Calculated properties

interstitial H at the Σ3 (112)[1-10] symmetric tilt grain boundary in diamond-cubic Si (charge state +1, one solute atom per 1.45 nm²) was studied in DFT (r2SCAN) (remark: not checked against measurements; no finite-size charge correction), where its E_seg at the most stable segregation site, relative to an interstitial site in bulk Si (negative if bound) equals -0.46 eV.